amorphous InGaZnO4, Zn atom (neighbours O at 1.85, 1.90 and 2.00 Å; nearest metal Zn at 3.00 Å; 2.04 Å from the defect) at an O vacancy (charge +2; the missing O was bonded to 1 Ga and 2 Zn; nearest metals Zn at 2.0 Å, Zn at 2.0 Å, Ga at 2.6 Å, Ga at 2.9 Å and In at 3.7 Å) / DFT-r2SCAN (remark: such values missed their lab check; a learned potential made the glass; includes a lasting rearrangement of the glass) / ⁶⁷Zn quadrupolar coupling constant C_Q 48.3 MHz / electric field gradient asymmetry parameter 0.57